## initially bare Ge(100), with buckled dimers (p(2×2)), then modified (added HF: 3.1 per nm²), recoil ejection of F from the surface, kick along the outward normal to the F atom, which has 1 F-Ge bond to the surface and is outermost, 1.28 nm² cell at 0 K
r²SCAN results
remark: Bader's method divides the host's own bonds unreliably
mean partial charge from Bader analysis on the germanium attached to it before momentum transfer: 0.62 e